formula  symmetry  system  method  theoretical band gap [eV]  experimental value
Ba$_{3}$Ge$_{2}$Pb$_{2}$  Immm  -  DFT (r2SCAN)  0.0  -
La$_{3}$MgN  Pmmm  under biaxial strain of -2% in the (010) plane  hybrid DFT (HSE06)  0.0  -
As$_{2}$S$_{2}$Se  R3m  biaxially strained by +1% in the (0001) plane, cell otherwise fixed  HLE17  1.0  unstrained As2S2Se (amorphous): optical gap = 2.1 eV
Cl$_{2}$GaI$_{2}$Y  P-1  under biaxial strain of +2% in the (001) plane  DD-r2SCANH  3.5  -